| Formula | Functional | Remark | N-H distance in the transition state (breaking bond) [Å] | Magnitude of the transition state's imaginary frequency (rigid slab) [cm-1] | Net Bader charge on the adsorbate in the transition state [e] | Zero-point correction to the forward barrier [eV] |
|---|---|---|---|---|---|---|
| reaction Mo((CH3)3CN)2(NH)* → Mo((CH3)3CN)2N* + H* on Mo/N-terminated β-Mo2N(001) | rev-vdW-DF2 | the program warned about an electronic state | 1.43 | 1259 | -1.32 | -0.20 |
| CHNH* dissociation to HCN* + H* at the (111) surface of molybdenum | rev-vdW-DF2 | - | 1.37 | 1227 | -1.51 | -0.17 |